First-principles data

At the RPBE level, Zn-doped W(110) with 0.25 ML Zn substituted in the surface layer (remark: the added element's arrangement is assumed) shows a work function of 4.55 eV.